Calculated properties

According to PET-OMat-S (machine-learned potential), V$_{2}$CrCo in #123 has a lowest ω$_{opt}$(Γ) (< 0 if imaginary) of 157.9 cm^-1. According to r2SCAN, a Ti-for-Hf substitution (Ti$_\text{Hf}$) in ordered Hf$_{0.5}$Zr$_{0.5}$N in #187 (1 in 9) has a N(E) within ~0.4 eV of E$_{F}$ of 0.261 states/eV per atom. At the r2SCAN level, a neutral Sc-on-Zr antisite in Sc4ZrCu5 in P4/mmm (40-atom cell) shows a N(E) within ~0.4 eV of E$_{F}$ of 0.791 states/eV per atom. According to HISS, SrLa$_{2}$Bi$_{9}$ in #123 has a N(E) within ~0.4 eV of E$_{F}$ of 0.470 states/eV per atom. According to LDA, a Zn-for-Ga substitution (Zn$_\text{Ga}$) (site 2 of 3) in Ga$_{5}$AlSb$_{6}$ in #25 (1 in 10) has an energy of substitution of 0.41 eV. At the PBEsol level, a PdNiZnIn(110) slab in #216 (8.7 Å film) shows a surface energy per unit area of 1.21 J/m². According to PBEsol, a neutral In monovacancy (V$_\text{In}$) in Au$_{2}$Zn$_{2}$In in #139 (25-atom cell) has a N(E) within ~0.4 eV of E$_{F}$ of 0.303 states/eV per atom. According to r2SCAN, Hf$_{2}$O in #136 (remark: doubtful) has a unit-cell edge length a of 5.330 Å. According to r²SCAN+rVV10, an Ag-for-Pb substitution (Ag$_\text{Pb}$) (8-fold site) in antiferroelectric PbZrO$_{3}$ (1 in 8) has an energy of substitution of 3.24 eV. At the r2SCAN level, an YIr$_{4}$Ga$_{6}$(001) slab in #121 (9.2 Å film) shows a N(E) within ~0.2 eV of E$_{F}$ of 0.497 states/eV per atom. At the PBEsol level, AlGa$_{5}$PAs$_{2}$Sb$_{3}$ in #8 shows a cell volume per atom of 25.1 Å^3/atom. At the r²SCAN+D3(BJ) level, a sheet of ordered ZrSe$_{0.5}$Te$_{1.5}$ in #6 (1 layer) shows a ΔE$_{f}$ of -1.09 eV atom⁻¹. According to PBEsol, a quaternary Heusler CrFeCoGe(110) slab (6.0 Å film) (remark: doubtful) has a mean nearest-neighbor separation of 2.368 Å, a geometric slab thickness excluding atomic radii of 4.312 Å and a minimum nearest-neighbour distance of 2.283 Å. According to WC, a ScBiSe$_{3}$(010) slab in #11 (7.9 Å film) (remark: doubtful: it includes the strain energy of another functional's geometry) has a surface energy per unit area of 0.50 J/m². According to HSE06+D3(BJ), Zr$_{2}$I$_{2}$BrCl in #1 has a computed bandgap of 0.79 eV. According to PBEsol, Hf substituting for Ta in TaO2F in Imma (1 in 8) (remark: doubtful) has a net spin magnetic moment per cell of 0.333 μ_B and a largest local magnetic moment (spin contribution) of 0.032 μ_B. At the HSE06 level, K3H2F in Immm shows a unit-cell edge length a of 3.922 Å, a b of 5.544 Å, a c-axis length of 11.80 Å, a density of 1.790 g/cc, a mean nearest-neighbor separation of 2.744 Å and a minimum nearest-neighbour distance of 2.715 Å. At the r²SCAN+D3(BJ)+SOC level, an AgAl(100) slab in #12 (12.2 Å film) shows an electron work function of 4.41 eV. According to optPBE-vdW, a neutral N monovacancy (V$_\text{N}$) in TiMoCN in #143 (36-atom cell, from the pure elements) (remark: doubtful: it includes the strain energy of another functional's geometry) has an E$_{f}$ of 1.98 eV. At the BEEF-vdW level, an ordered Cd$_{0.5}$Zn$_{0.5}$S(010) slab in #8 (9.8 Å film) shows an ionization potential (IP) of 6.25 eV. At the PBEsol level, a Sn-for-Si substitution (Sn$_\text{Si}$) in Zn$_{2}$GeSiP$_{4}$ in #82 (1 in 4) shows an energy of substitution of 0.71 eV. According to r2SCAN, an Al-for-Sn substitution (Al$_\text{Sn}$) (next to 3 Si and 1 Sn) in ordered Sn$_{0.3125}$Ge$_{0.4375}$Si$_{0.25}$ in #156 (1 in 15) (remark: doubtful) has a net spin magnetic moment per cell of 0.333 μ_B and a largest local magnetic moment (spin contribution) of 0.029 μ_B. According to rVV10, As substituting for S in In4Se3S in P63mc (1 in 6) (remark: doubtful) has a net spin magnetic moment per cell of 0.117 μ_B and a largest local magnetic moment (spin contribution) of 0.030 μ_B. According to OFR2, a Rh-for-Sn substitution (Rh$_\text{Sn}$) in 4H-SnS$_{2}$ (1 in 8) (remark: doubtful: it includes the strain energy of another functional's geometry) has an energy of substitution of 0.37 eV.